First-principles data

1. polar Pca2_1 Hf0.5Zr0.5O2(001) slab between the Ti faces of two TiN(111) electrodes shorted together, 8 cation planes thick, ordered alloy, rock-salt TiN strained to fit the film, abrupt single-domain model, polarization counted from cubic fluorite, with Y in place of all the outermost cations and 1/2 O removed for each outermost cation at its top interface, at the bottom electrode: spin-polarized r²SCAN+rVV10 on geometries relaxed without spin (remark: the same calculation in r2SCAN+rVV10 missed its lab check; includes any change in the interface's bonding) change in the electron barrier on polarization switching (pointing away from the electrode minus toward it) 0.41 eV
2. one Se atom on free-standing graphene with a divacancy, at the transition state for passing through: r²SCAN+rVV10 (remark: bonds of the sheet break open; within the noise) harmonic wavenumber of the guest with the sheet held still (3rd highest mode, negative if imaginary) -85 cm-1
3. wurtzite aluminum nitride [P63mc], Fe replacing Al (FeAl), charge -1, spin 2, about Cs symmetry, nucleus: Al with 4 N at 1.86 to 1.90 Å, 3.05 Å from the atom with the most spin: HSE06 (remark: the isotropic part lacks core polarization) isotropic ²⁷Al hyperfine coupling a 3.08 MHz, axial ²⁷Al hyperfine coupling b (A∥ = a + 2b) 0.70 MHz
4. trisilylamine adsorbed on Si(110), with one H on each top Si atom, associative (non-dissociative) adsorption at 0.80 nm⁻²: r²SCAN+rVV10 (remark: not checked against measurements) adsorption energy (negative if bound) -0.36 eV
5. ordered Mg0.75Cd0.25Te [P-43m], Ta replacing Cd (TaCd), ordered compound, μi set to the pure elements: HSE06 (remark: a hybrid suits this metal reservoir poorly; not checked against measurements) formation energy with Fermi level in mid gap 2.72 eV, most stable charge with Fermi level in mid gap 1 e, formation energy with Fermi level at valence band top (charge +3) 0.63 eV, formation energy with Fermi level at valence band top (charge +2) 0.73 eV, formation energy with Fermi level at valence band top (charge +1) 1.35 eV, formation energy with Fermi level at valence band top (charge 0) 3.48 eV
6. bare (-111) surface of monoclinic ZrO2, Se atom (in HSe; bonded to H, and to 2 Zr of the surface) of reacted H2Se (split into HSe (on Zr) and H (on O)), adsorbed at an areal density of 0.75/nm²: PBEsol ΔSCF on r²SCAN+rVV10 geometries (remark: not checked against measurements; other products may be lower) core-level Se 3d5/2 binding-energy shift (relative to Se bonded to 2 H in gaseous H2Se) -3.11 eV
7. clean aluminum (111) surface, ordered monolayer of the thiol C12H26S (R-SH → RS* + ½ H2, R = dodecyl), molecules packed at 3.63 per nm², 1 to a cell: BEEF-vdW on rev-vdW-DF2 geometries (remark: this kind of calculation missed its lab check; such changes were mostly too negative; a thicker slab binds a little more weakly) change in work function on coating -0.78 eV
8. 4H-silicon carbide, Mg–Sc complex (MgSi–ScSi), 4H polytype, charge -1, Cs symmetry, local vibrational mode: the 3rd highest of 3, mostly of atoms other than the defect's Mg, in a phonon gap: PBEsol at r²SCAN's lattice (remark: its lab check passed, but had no case like this; the ground state's spin is unsure) harmonic wavenumber 658 cm-1
9. HfO2 [Pca21], Al on Hf's site next to interstitial H, charge +1, spin 1/2, about C1 symmetry, nucleus: Hf with 7 O at 2.05 to 2.26 Å, 2.13 Å from the atom with the most spin: HSE06 (remark: a lower, rearranged state exists; the electron may be partly the host's own) net spin on the atom (in its Voronoi cell) -0.008 electrons, net d spin on the atom (in its PAW sphere) -0.008 electrons
10. nonpolar o-phase (Pbcn) Hf0.5Zr0.5O2 (100) film with 6 layers of metal ions and vacuum on both sides, indices based on a 4.9 × 5.7 × 5.2 Å unit cell, alternating Hf/Zr layers, 1 substitution(s) of 2 F for one O per 30 Å² on each side: HSE06 on r²SCAN+rVV10 geometries (remark: not checked against measurements) surface energy (mean of both faces, relative to the crystal and free HF and H2O at 0 K) 0.41 J/m2, energy relative to the bulk monoclinic (P21/c) phase and free HF and H2O at 0 K 209.6 meV per cation, energy of the crystal that it was cut from relative to the bulk monoclinic (P21/c) phase 84.1 meV per cation, magnitude of the difference between its faces' vacuum levels 0.00 eV
11. reaction Si2H6* → 2 SiH3* on Si-terminated PtSi(011) (axes b < a < c) precovered with 5.1 F per nm², 1.58 nm² surface supercell: harmonic transition-state theory on RPBE//rev-vdW-DF2 (remark: it may split as it lands; only an estimate, as no saddle converged; the reactant is unbound in this method, so this means little) log10 of the forward rate constant in s⁻¹ (200 °C) -11.8, log10 of the forward rate constant in s⁻¹ (300 °C) -7.6, log10 of the forward rate constant in s⁻¹ (400 °C) -4.5
12. amorphous 3:2:1 indium-gallium-zinc oxide, Ga atom (bonded to 5 O at 1.85 to 2.04 Å), defect-free, melt-quenched sample 3: HSE06 on r²SCAN geometries (remark: such values missed their lab check; a learned potential made the glass) quadrupole coupling C_Q of ⁷¹Ga 10.3 MHz
13. polar orthorhombic (Pca21) Hf0.5Zr0.5O2 with Sr on 3.12% of the cation sites and compensating vacancies on 1.56% of the O sites, (111) epitaxial film, biaxial strain of 0%, alloy modelled by one Zr16Hf15SrO63 SQS, spatially uniform switching where the spacer layers turn polar and the polar layers turn into spacers: PBEsol (remark: the same calculation in r2SCAN+rVV10 missed its lab check; real films switch at far lower fields) intrinsic coercive field from the path's steepest slope (forward) 10.9 MV/cm, intrinsic coercive field from the path's steepest slope (backward) 9.9 MV/cm
14. transition state of the gas-phase reaction Mo(cyclo[CH2CHCHCHCHCHCH])(CO)2 + Si(OH)3(Si(OH)3) → Mo(cyclo[CH2CHCHCHCHCHCH])(Si(OH)3)2(CO)2, singlet path; second reactant: a molecular model of an oxygen vacancy, which is an Si-Si bond; surface modeled: silica: ωB97X-D3(BJ) (remark: another of the model's groups binds in the highest saddle, which may lie too low) Si-Si distance (breaking bond) 2.39 Å, Si-Si Mayer bond order (breaking bond) 0.69, Mo-Si distance (shorter forming bond) 2.90 Å, Mo-Si Mayer bond order (shorter forming bond) 0.34, Mo-Si distance (longer forming bond) 2.97 Å, Mo-Si Mayer bond order (longer forming bond) 0.21
15. amorphous Ga2O3, Ga atom (bonded to 4 O; 2.87 Å from the defect) at an O vacancy holding two H (charge 0; as two H on metals; the missing O was bonded to 3 Ga; nearest metals Ga at 1.8 Å, Ga at 1.9 Å, Ga at 2.0 Å, Ga at 2.8 Å and Ga at 3.2 Å): r2SCAN (remark: not checked against measurements; a learned potential made the glass; with the core hole its sign may differ) initial-state Ga 1s binding-energy shift (relative to its element's mean in the defect-free film) -0.40 eV, initial-state Ga 1s binding-energy shift (relative to the same atom without the defect) -0.08 eV
16. bare a-InGaZnO4 surface, one impact of a neutral 25 eV H atom, along the normal, aimed 0.1 Å from the highest In atom, closest distance of the line 1.69 Å to O at the top and 0.10 Å to In 1.2 Å below the top, with the slab at 0 K, depths taken from the host's highest atom, positive beneath, negative above: r²SCAN molecular dynamics (remark: the pseudopotentials make the closest collision's repulsion too high; one trajectory, not a mean; a learned potential made the glass) distance from the projectile to its nearest atom (at 0.1 fs) 2.86 Å, distance from the projectile to its nearest atom (at 1 fs) 2.39 Å, distance from the projectile to its nearest atom (at 1.9 fs) 1.99 Å, distance from the projectile to its nearest atom (at 2.9 fs) 1.60 Å, distance from the projectile to its nearest atom (at 3.8 fs) 0.98 Å, distance from the projectile to its nearest atom (at 4.4 fs) 0.82 Å